Au2BeGaPb (P4/nmm)
functional: r2SCAN
density: 11.98 g/cm³
energy above competing phases: 99 meV/atom
cohesive energy: 3.31 eV/atom
states at Fermi level: 0.37 per eV per atom

Li3P (P63/mmc)
functional: LDA
density: 1.57 g/cm³
observed: density 1.43 g/cm³ (hexagonal)

Li4CoAl3O8 (R-3m, no. 166)
functional: r2SCAN
density: 3.85 g/cm³
energy above competing phases: 1 meV/atom
cohesive energy: 5.45 eV/atom

LaMgPd (P-62m, no. 189)
functional: PBEsol
density: 6.45 g/cm³
states at Fermi level: 0.72 per eV per atom

HfOs2 Laves phase
functional: r2SCAN
density: 18.74 g/cm³
energy above competing phases: 87 meV/atom
cohesive energy: 7.96 eV/atom
states at Fermi level: 0.85 per eV per atom

SrGa2Te4 (I422, no. 97)
functional: r2SCAN
density: 5.22 g/cm³
energy above competing phases: 12 meV/atom
cohesive energy: 3.24 eV/atom

SrAg4Cd (P-6m2, no. 187)
functional: r2SCAN
density: 7.85 g/cm³
energy above competing phases: 0 meV/atom
cohesive energy: 2.59 eV/atom
states at Fermi level: 0.41 per eV per atom

MgAs (F-43m, no. 216)
functional: r2SCAN+rVV10
density: 3.03 g/cm³
energy above competing phases: 580 meV/atom
cohesive energy: 2.52 eV/atom
states at Fermi level: 1.12 per eV per atom

Sr2MgAs2 (Cmc21, no. 36)
functional: r2SCAN+rVV10
density: 4.07 g/cm³
energy above competing phases: -22 meV/atom
cohesive energy: 3.65 eV/atom

WGaGe2 (P42/mnm, no. 136)
functional: r2SCAN
density: 8.73 g/cm³
cohesive energy: 4.51 eV/atom
states at Fermi level: 0.111 per eV per atom

Zn2SeCl2 (C2)
functional: r2SCAN+rVV10
density: 3.87 g/cm³
energy above competing phases: 11 meV/atom
cohesive energy: 2.91 eV/atom

ScTa3N6 (R-3, no. 148)
functional: r2SCAN
density: 9.51 g/cm³
energy above competing phases: 55 meV/atom
cohesive energy: 7.06 eV/atom

BaPt2 (P4332, no. 212)
functional: PBE
density: 10.58 g/cm³
energy above competing phases: 239 meV/atom
cohesive energy: 4.85 eV/atom
states at Fermi level: 1.00 per eV per atom

YbAc2S4 (I-42d, no. 122)
functional: r2SCAN
density: 7.13 g/cm³
energy above competing phases: 43 meV/atom
cohesive energy: 5.46 eV/atom

TlGeClF2 (P21/m, no. 11)
functional: PBE
density: 4.52 g/cm³
energy above competing phases: 0 meV/atom
cohesive energy: 3.58 eV/atom

In2(BF4)F (P-1)
functional: r2SCAN
density: 3.92 g/cm³
energy above competing phases: 18 meV/atom
cohesive energy: 4.42 eV/atom

ZnPbP14 (Pnma, no. 62)
functional: r2SCAN
density: 3.42 g/cm³
cohesive energy: 3.34 eV/atom

Sc3PO3 (P63/mmc)
functional: r2SCAN
density: 3.63 g/cm³
energy above competing phases: 151 meV/atom
cohesive energy: 6.52 eV/atom

K4S3Cl2 (Pnma, no. 62)
functional: r2SCAN+rVV10
density: 2.10 g/cm³
energy above competing phases: 23 meV/atom
cohesive energy: 3.26 eV/atom

NaCaScBr6 (P312, no. 149)
functional: r2SCAN+rVV10
density: 3.57 g/cm³
energy above competing phases: 5 meV/atom
cohesive energy: 3.86 eV/atom

YSeCl (Pnma, no. 62)
functional: r2SCAN+D4
density: 4.33 g/cm³
energy above competing phases: 2 meV/atom

AgPH2Se2 (C2/m, no. 12)
functional: rev-vdW-DF2
density: 4.46 g/cm³
energy above competing phases: 7 meV/atom

Hf4Al3Pb (Pmm2, no. 25)
functional: PBEsol
density: 10.63 g/cm³
states at Fermi level: 0.44 per eV per atom

Cs2MgHfO4 (I-4)
functional: r2SCAN
density: 5.45 g/cm³
energy above competing phases: 66 meV/atom
cohesive energy: 5.30 eV/atom